With r²SCAN, we obtain for H substituting for O in ilmenite CdSnO3 (R-3) (1 in 24) a length of lattice vector a of 5.487 angstrom, a length of lattice vector c of 15.04 angstrom, an average bond length at the dopant site (3 nearest neighbors) of 2.207 angstrom and a relative change in mean atomic volume of 1.090 %.

With GGA-PBEsol, we obtain for Al1 Tl8 (C2/m, No. 12) a length of lattice vector a of 11.85 angstrom, a cell length b of 11.54 angstrom, a length of lattice vector c of 3.817 angstrom, a crystal density of 11.16 g cm⁻³, a mean distance to the closest neighbouring atom of 3.228 angstrom and a mean bond length at the Al site for 8-fold coordination of 3.189 angstrom.